crystal, symmetry, system, theory, remark, result, experimental value
orthorhombic calcium zirconium nitride CaZr2N3, Immm, -, r²SCAN+rVV10, -, density 5.82 g/cm³; energy above competing phases 33 meV/atom; cohesive energy 6.63 eV/atom; states at Fermi level 0.21 per eV per atom, -
hexagonal intermetallic LiGdSn, P63mc, -, r2SCAN, the magnetic order is undecided, magnetic moment 0.00 μB per atom, -
cubic intermetallic Fe2CoPt, Fm-3m, -, r2SCAN, -, volume 13.0 Å³ per atom, -
TlMg7ScSi7F48, P1, -, r2SCAN, -, formation energy -3.52 eV per atom, -
tetragonal tantalum nickel antimonide Ta3Ni7Sb2, P-4m2, "(001) facet, no spin", r2SCAN, -, surface energy 0.16 J/m², -
Ba19Se21, P-1, -, r²SCAN+rVV10, -, volume 36.1 Å³ per atom, -
tetragonal lead thorium oxide PbTh2O5, P4/nmm, -, HSE06, -, volume 16.4 Å³ per atom, -
trigonal YCrTeO6, P-31c, -, HSE06, -, computed band gap 4.48 eV, -
NbW2B, Cmcm, (061) surface, r2SCAN, -, surface energy 3.61 J/m², -
wurtzite CdSe, P63mc, -, HSE06+D3, -, formation energy -0.69 eV per atom, "formation enthalpy -147.1 kJ/mol, or -0.7623 eV/atom (α, 298.15 K, third-law evaluation, Knudsen effusion vapour pressure)"
tetragonal intermetallic Ta2NbBi, P4/nmm, -, r2SCAN, -, bulk modulus 65 GPa, -
Y5Si3, P63/mcm, -, revTPSS, -, density 4.52 g/cm³; states at Fermi level 0.56 per eV per atom, density 4.46 g/cm³ (Mn5Si3 type)
rhombohedral MgSeO4·2H2O, R3, -, r2SCAN, -, magnetic moment 0.00 μB per atom, -
Sr20Ag33, C2/m, -, r²SCAN+rVV10, -, formation energy -0.23 eV per atom, -
rhombohedral intermetallic Sr3Ag5, R-3m, -, r²SCAN+rVV10, -, density 5.85 g/cm³; energy above competing phases 38 meV/atom; cohesive energy 2.93 eV/atom; states at Fermi level 0.39 per eV per atom, -
triclinic lithium niobium tungsten oxide Li3Nb2WO6, P-1, (001) facet, r2SCAN, -, surface energy 3.52 J/m², -